DFT results

1. H interstitial in the interfacial region of Al2O3 on As-terminated (001) GaAs, 2.4 Å into the GaAs from interface 2, the lower As-terminated (001) face of GaAs against Al2O3, bonded to 1 As at charge +1, bonded to 1 Ga at charge -1: HSE06 (remark: one site in one model; a metastable level; its depth differs with its charge; this method missed its lab check) trap energy E_T − E_V for the 0/-1 transition, with respect to the GaAs valence band 0.03 eV, (0/-1) charge transition level below the CBM of GaAs 1.22 eV, E_t − E_v (0/-1), a-Al2O3 3.68 eV, separation between the amorphous Al2O3 conduction-band edge and the 0/-1 trap level, E_C − E_t 1.76 eV